Computed values

r²SCAN predicts that orthorhombic CaZr₄N₅ in Immm, orthorhombic has an unscreened Drude plasma energy of 5.89 eV, a minimum principal-axis bare plasma energy ħω_p,min of 4.58 eV, a lowest plasmon excitation energy of 2.41 eV, a photon-energy span of the clear window above the plasmon of 0.17 eV, a quasi-static Q_LSPR (−ε1/ε2) at 633 nm of 3.0 and a solar absorptivity of the opaque material of 31 %. r²SCAN gives AcRhF7 in P21 a highest spin moment in any atom-centred sphere of 0.57 μB and a relative energy of the lowest-lying non-altermagnetic spin structure (lowest altermagnet taken as zero) of -3.6 meV per magnetic atom. r²SCAN predicts that trigonal Ba₃SrBi₂O₉ in P3̄m1, trigonal has a convex hull distance ΔE_hull of 13 meV per atom, an energy of cohesion of 4.71 eV per atom, a volumetric mass density of 7.07 g/cm³ and a formation energy E_f calculated with spin–orbit coupling (SOC) of -2.113 eV per atom. r²SCAN predicts that orthorhombic La₂NiGe₃ in Pmm2, orthorhombic has an interband imaginary permittivity ε″ at 3 eV of 13 and an interband imaginary permittivity ε″ at 5 eV of 8.9. r²SCAN gives monoclinic Th₆AsP₂S₃ in C2/m, monoclinic a minimum Th–S interatomic distance of 2.87 angstrom, a minimum Th–P interatomic distance of 2.89 angstrom and a minimum Th–As interatomic distance of 2.95 angstrom. r²SCAN predicts that monoclinic LaPr₂NdN₄ in P2/m, monoclinic has a minimum Nd–N interatomic distance of 2.60 angstrom, a minimum Pr–N interatomic distance of 2.60 angstrom and a minimum La–N interatomic distance of 2.62 angstrom. r²SCAN+rVV10 gives rhombohedral CaThCl₆ in R3̄, rhombohedral a hole effective mass in the ab plane of 6.3 mₑ and a hole effective mass along the c axis of 6.6 mₑ. r²SCAN+rVV10 predicts that monoclinic Ca₂Sn₂Bi₃ in C2/m, monoclinic has an interband imaginary permittivity ε″ at 3 eV of 21 and an interband imaginary permittivity ε″ at 5 eV of 5.8. r²SCAN gives orthorhombic Mn₂Pt₃Cu in Pmmm, orthorhombic a DOS at EF with SOC of 0.36 per eV per atom and a cohesive energy with SOC of 4.86 eV per atom. r²SCAN gives tetragonal NH₄CsCl₂ in I4₁/amd, tetragonal a convex hull distance ΔE_hull of 36 meV per atom, an energy of cohesion of 3.20 eV per atom and a volumetric mass density of 2.36 g/cm³. r²SCAN predicts that tetragonal ScPd₁₄In in P4/mmm, tetragonal has a ⟨q_Bader⟩(Sc) of 1.67 e, a ⟨q_Bader⟩(Pd) of -0.18 e and a ⟨q_Bader⟩(In) of 0.88 e. r²SCAN predicts that orthorhombic Ca₃Cu₄Si₄ in Immm, orthorhombic has an intraband plasma frequency of 4.46 eV, a root-mean-square Fermi velocity of 6.04 ×10⁵ m/s, a ρ0 × λ of 15.4 ×10⁻¹⁶ Ω m², a minimum plasma energy ħω_p of 3.73 eV, a largest intraband plasma frequency of 5.00 eV and a resistivity scaling figure of merit ρλ for the best axis of 12.6 ×10⁻¹⁶ Ω m². r²SCAN predicts that Cs11K3 in Immm has a ⟨q_Bader⟩(Cs) of 0.19 e and a ⟨q_Bader⟩(K) of -0.70 e. r²SCAN predicts that triclinic WRh₄Pt₄ in P1, triclinic has a small-sphere absorption in water over the 400–700 nm range of 7.9 μm²/μm³ and a small-sphere absorption in water over the 700–1350 nm range of 2.1 μm²/μm³. HSE06 predicts that Pd5SnSe in P4/mmm has a calculated band-gap energy of 0.0 eV. r²SCAN predicts that rhombohedral Ba₃AgPdO₆ in R3̄c, rhombohedral has a volumetric mass density of 6.81 g/cm³. r²SCAN predicts that Sc6BiP2Te3 in C2/m has a D(EF) of 0.34 per eV per atom. r²SCAN gives Ag3SF in R3 a convex hull distance ΔE_hull of 27 meV per atom, an energy of cohesion of 3.02 eV per atom and a volumetric mass density of 6.45 g/cm³. r²SCAN+rVV10 gives triclinic CuC₄N₁₀H₁₀Br₂ in P1̄, triclinic a volume magnetization μ0M of 0.041 T. r²SCAN predicts that monoclinic YAgZn₁₁ in C2/m, monoclinic has an occupation n_4d per Y atom of 3.0, a DOS-weighted average of E − EF over occupied Y 4d states of -2.00 eV, an occupation n_4d per Ag atom of 9.8, a DOS-weighted average of E − EF over occupied Ag 4d states of -5.69 eV, an occupation n_3d per Zn atom of 10 and a DOS-weighted average of E − EF over occupied Zn 3d states of -7.68 eV. r²SCAN predicts that monoclinic SrNiIO₆ in C2, monoclinic has a volume magnetization μ0M of 0.096 T. r²SCAN predicts that tetragonal CaScAs in I4/mmm, tetragonal has an unscreened Drude plasma energy of 2.54 eV, a minimum principal-axis bare plasma energy ħω_p,min of 1.12 eV, a lowest plasmon excitation energy of 14.46 eV, a solar absorptivity of the opaque material of 67 %, a daylight transmittance of a 10 nm film of 62 % and a hyperbolic bandwidth of 0.17 eV. r²SCAN+rVV10 gives orthorhombic RbKPdSe₂ in Imm2, orthorhombic a calculated band-gap energy of 1.1 eV. r²SCAN gives Pd2InGa2 in P-3m1 an occupation n_4s per Ga atom of 1.1, a DOS-weighted average of E − EF over occupied Ga 4s states of -6.45 eV, an occupation n_4p per Ga atom of 2.0 and a DOS-weighted average of E − EF over occupied Ga 4p states of -3.47 eV.